Task: estimate the r2SCAN result for LaZr4Zn5 (#123).
Answer: net moment 0.02 μB/atom

Q: What does r²SCAN + SOC give for Ba6Bi2SbAs (#14)?
A: The valence spin splitting is 0.00 meV, the valence spin splitting coefficient α is 0.00 eV Å, the conduction spin splitting is 0.00 meV and the conduction spin splitting coefficient α is 0.00 eV Å.

Task: estimate the r²SCAN+U result for SrBi2FeO6 (#146).
Answer: elastic constant (C11) 177 GPa, elastic constant (C12) 131 GPa, elastic constant (C13) 80.5 GPa, elastic constant (C33) 127 GPa, elastic constant (C44) 37.1 GPa and elastic constant (C14) -10.0 GPa

Task: estimate the r²SCAN+rVV10 result for CsCdH (#63).
Answer: states at the Fermi level 0.17 per eV per atom

Task: estimate the r2SCAN result for La3CuSiS7 (#173).
Answer: gap slope with pressure -9.8 meV/GPa, calculated gap slope with log volume 0.65 eV, calculated least direct gap slope with log volume 0.18 eV and hydrostatic bulk modulus 66.3 GPa

Task: estimate the r2SCAN result for MgNiAu2 (#123).
Answer: mean Bader charge (Mg) 1.63 e, mean Bader charge (Ni) 0.03 e and mean Bader charge (Au) -0.83 e

Q: What does r²SCAN+U+rVV10 give for KTiSnCl6 (#15)?
A: The energy of formation is -1.71 eV/atom.

Task: estimate the r²SCAN+rVV10 result for C28H28N2NiO2S4 (#2).
Answer: nearest neighbours (H–C) 1.08 Å, nearest neighbours (C–O) 1.33 Å, nearest neighbours (N–C) 1.34 Å, nearest neighbours (C–C) 1.39 Å, nearest neighbours (C–S) 1.69 Å and nearest neighbours (N–Ni) 2.06 Å

Q: What does HSE06 give for RbKCeBr6 (#163)?
A: The calculated band gap is 2.62 eV.

Q: What does r²SCAN+rVV10 give for PtSeS (#12)?
A: The bulk over shear modulus is 1.88, the longitudinal sound speed is 3.10 km/s, the transverse sound speed is 1.73 km/s, the mean sound speed is 1.93 km/s, the Debye temperature is 207 K and the minimum lattice thermal conductivity is 0.47 W/(m K).

Task: estimate the r2SCAN result for Nb2RhIrSn2 (#6).
Answer: energy above hull 0.0 meV/atom, cohesive energy 5.94 eV/atom, density 10.09 g/cm³ and formation energy with spin-orbit coupling -0.614 eV/atom

Q: What does r²SCAN+U give for NaPu(HF2)2F2 (#14)?
A: The field gradient Vzz (Na) is -1.28 ×10²¹ V/m², the field gradient's asymmetry (Na) is 0.83, the quadrupole coupling size (Na) is 3.21 MHz, the highest NQR line (Na) is 1.78 MHz, the field gradient Vzz (H) is 0.86 ×10²¹ V/m² and the field gradient's asymmetry (H) is 0.14.